At the PBEsol ΔSCF on HSE06 geometries level, an Al atom (bonded to 5 O at 1.80 to 1.97 Å; 0.1 Å into the amorphous Al2O3 from the interface) in a stack of a-Al2O3 on a-InGa3Zn2O8 (remark: atoms' shifts narrowly missed their lab check; one small model of the interface; the frozen core made Al's shifts 12% off in test molecules) shows a core-level Al 2p binding-energy shift (relative to the mean line inside the amorphous Al2O3) of 0.26 eV, an initial-state part of the Al 2p shift (relative to the mean line inside the amorphous Al2O3) of 0.44 eV and a final-state (screening) part of the Al 2p shift (relative to the mean line inside the amorphous Al2O3) of -0.18 eV.